First-principles data

With r2SCAN, we obtain for Mo substitution for Al at the coincidence-lattice interface between NiAl(110) and O-terminated α-quartz SiO2(0001) (solute substitution for Al at a distance of 1.1 Å from the interface plane, one solute per 1.74 nm², 15:8 surface-cell coincidence, 30° rotation, strain on SiO2 2.9% and 0.8%) (remark: not checked against measurements; an idealized interface, with no sites tried inside the SiO2; the partner has distorted) a segregation energy from a substitutional site in bulk NiAl (negative if bound) of -0.42 eV.

Calculations on N on B's site next to interstitial H in h-BN in P63/mmc (at the measured lattice, charge -2, spin 1/2, about C1 symmetry, nucleus: B with 4 N at 1.48 to 1.51 Å, 1.5 Å from the atom with the most spin) with HSE06 (remark: in a test radical the isotropic part was over 25% off the all-electron value) yield a principal ¹¹B hyperfine value (smallest in size) of -8.25 MHz, a principal ¹¹B hyperfine value (middle in size) of -13.8 MHz, a principal ¹¹B hyperfine value (largest in size) of -16.4 MHz and a core-polarization part of the isotropic ¹¹B hyperfine coupling of 0.69 MHz.

Calculations on an In atom (bonded to 6 O; 3.89 Å from the defect) at interstitial H (charge +1; as a hydroxyl; nearest metals Ga at 2.4 Å, In at 2.5 Å, In at 2.8 Å, In at 2.9 Å and In at 3.0 Å) in amorphous indium gallium zinc oxide with an atomic ratio of In:Ga:Zn = 3:2:1 with r2SCAN (remark: not checked against measurements; a learned potential made the glass; without the cell's charged background, about 0.2 eV higher per unit of positive charge; with the core hole its sign may differ) yield an initial-state In 1s binding-energy shift (relative to its element's mean in the defect-free film) of 0.12 eV and an initial-state In 1s binding-energy shift (relative to the same atom without the defect) of 0.05 eV.

Calculations on an O dangling bond (backed by one Si) near the interface of SiO2 on 3C-SiC(001) (depth in a-SiO2 = 3.6 Å, relative to interface 1) with TASK (remark: one site in one model; its depth differs with its charge; the same calculation in HSE06 missed its lab check) yield a transition level above valence band of 3C-SiC (0/-1) of 1.03 eV.

Calculations on the elementary step HF(ads) + O(ads) → OH(ads) + F(ads) on Pt(111) with harmonic transition-state theory on r²SCAN+rVV10//rev-vdW-DF2 (remark: the same calculation in rev-vdW-DF2 missed its lab check on barriers) yield a log10 of the forward rate constant in s⁻¹ (200 °C, per site at unit coverages) of 6.0, a log10 of the forward rate constant in s⁻¹ (300 °C, per site at unit coverages) of 6.9 and a log10 of the forward rate constant in s⁻¹ (400 °C, per site at unit coverages) of 7.6.

Calculations on Al3Sc(111) / SiO2(0001) α-quartz (O-terminated) coincidence interface containing interstitial F (1 solute per 0.87 nm², 3:4 surface unit cell match, twist angle 30°, SiO2 strain 1.7% and 1.7%) with PBEsol (remark: the same calculation in r2SCAN missed its lab check; an idealized interface, with no sites tried inside the SiO2; the partner has distorted; a lower structure may exist; on the faces it's nearly two separate defects; the conductor would break within itself first; the fracture surfaces are metastable; the bare oxygen-rich face may have a lower form) yield a Rice-Wang change in the work of separation per solute atom (negative if embrittling) (solute on the Al3Sc fracture surface) of -0.07 eV.

Calculations on a short-circuited Pt(111)/Hf0.5Zr0.5O2(111)/Pt(111) capacitor with the film in the ferroelectric Pca2_1 phase (6 cation planes thick, ordered alloy, fcc Pt strained to fit the film, abrupt single-domain model, polarization counted from cubic fluorite, with La in place of all the outermost cations and 1/2 O removed for each outermost cation at its top interface, at the top electrode) with r²SCAN+rVV10 (remark: this method missed its lab check; an electrode reconstructed; includes any change in the interface's bonding) yield a change in the electron barrier on polarization switching (pointing away from the electrode minus toward it) of 0.38 eV and an effective screening length of 0.058 Å.

With rev-vdW-DF2, we obtain for MoOCl3(a) → MoOCl2(a) + Cl(a) on the Mo(321) facet (remark: this method missed its lab check; it probably has a faster way to split; no saddle, as the path falls straight to the products) an energy of the proposed path's top above the adsorbed reactant of 0.04 eV.

With HSE06, we obtain for In_Si near the a-SiO2/a-InGaZnO4 interface (model 2) (a-SiO2 side, 0.3 Å from interface 1, site with 4 O nearest neighbors) (remark: one site in one model; this method missed its lab check; includes rebonding) a vertical level above valence band of amorphous InGaZnO4 (charge 0 to -1) of 2.80 eV, a relaxation energy after the vertical transition (charge 0 to -1) of 2.02 eV and a mass-weighted displacement ΔQ between the charge states (0/-1) of 7.9 amu^½ Å.

Calculations on the band of the O-H stretch of weakly hydrogen-bonded OH bonded to Si (the lower in wavenumber of 2 such; one mode per cell) at the reacting site before the step O-H* + Ir(EtCp)(cod) → O-Ir(cod)* + EtCpH (cod = 1,5-cyclooctadiene) on α-cristobalite SiO2(101) surface with 4.9 single silanol groups per nm² (cell area 1.6 nm²) with PBEsol (remark: such values missed their lab check in r2SCAN+rVV10) yield a harmonic wavenumber of 3493 cm-1.

With ωB97M-V//ωB97X-D3(BJ), we obtain for the gas-phase dissociation Co(MeCp)(chd)⁺ → Co(MeCp)⁺ + chd (chd: 1,3-cyclohexadiene) (remark: not checked against measurements; the double hybrid and the other functionals disagree) a dissociation energy at 0 K of 2.74 eV.

With HSE06, we obtain for Re substituting for Cd (ReCd) in zinc blende CdTe (net spin moment: 1 μB for charge +2, 0 μB for charge +1) (remark: such values missed their lab check) an emission width at 0 K (electron capture at charge +2) of 0.12 eV.

With PBEsol, we obtain for polar orthorhombic (Pca21) HfO2 with Ce on 12.5% of the cation sites ((001) film at +2% biaxial strain, one quasi-random Hf28Ce4O64 cell, uniform polarization reversal through the tetragonal structure) (remark: not checked against measurements; the tetragonal structure is distorted) an energy of the reversed state relative to the start, with the dopants left in place of 2.5 meV per formula unit and a spontaneous polarization (half the charge switched along c) of 42.2 μC/cm².

Calculations on the N–H complex (N_{P}–H_{i}) in zinc blende InP in No. 216 (charge +1, C3v symmetry, local vibrational mode: the 2nd highest of 4, a bend or wag of H across its bond to N, 2-fold degenerate) with PBEsol at r²SCAN's lattice yield a harmonic wavenumber (64-site cell, one k-point) of 805 cm-1.

With one-shot HSE06 on r²SCAN+rVV10 orbitals and geometries, we obtain for a slab model of the orthorhombic Pca21 Hf0.5Zr0.5O2 (111) surface (free-standing, 5 cation layers) (polar axis c, Hf and Zr in alternate planes, with 1 × (O replaced by N on the positive face and H⁺ added on the negative face) per 45 Å² cell) (remark: not checked against measurements; sensitive to the arrangement of H) a change in ionisation energy from the bare film (from the bulk band edge, mean of both faces) of -0.66 eV.

Calculations on an O vacancy with added N (charge -1; at the interface; nearest its centre are N at 0.0 Å, Hf at 2.1 Å and Hf at 2.1 Å) in a stack of bilayer of a-HfO2 on top of a-In2O3 with PBEsol on HSE06 geometries (remark: atoms' shifts narrowly missed their lab check; one small model of the interface) yield an initial-state O 1s binding-energy shift caused by the defect (one atom 3.3 Å from the defect's centre, the higher in value of 2 sorts there) of -0.17 eV, an initial-state O 1s binding-energy shift caused by the defect (one atom 3.4 Å from the defect's centre) of -0.16 eV and an initial-state O 1s binding-energy shift caused by the defect (one atom 3.6 Å from the defect's centre) of -0.24 eV.